- gaseous SiHClBrI, name: bromochloroiodosilane: ωB97M-V//ωB97X-D3(BJ) I 5p share of the orbital emptied by vertical ionization 85 %, Br 4p share of the orbital emptied by vertical ionization 11 %, root-mean-square radius of the orbital emptied by vertical ionization 1.9 Å
- gaseous SiI4, name: silicon tetraiodide: ωB97M-V//ωB97X-D3(BJ) I 5p share of the orbital emptied by vertical ionization 100 %, root-mean-square radius of the orbital emptied by vertical ionization 2.6 Å
- gaseous SiHFClI, name: chlorofluoroiodosilane: ωB97M-V//ωB97X-D3(BJ) I 5p share of the orbital emptied by vertical ionization 92 %, Cl 3p share of the orbital emptied by vertical ionization 5 %, root-mean-square radius of the orbital emptied by vertical ionization 1.6 Å
- gaseous CClBr2I, name: dibromochloroiodomethane: ωB97M-V//ωB97X-D3(BJ) I 5p share of the orbital emptied by vertical ionization 80 %, Br 4p share of the orbital emptied by vertical ionization 20 %, root-mean-square radius of the orbital emptied by vertical ionization 2.0 Å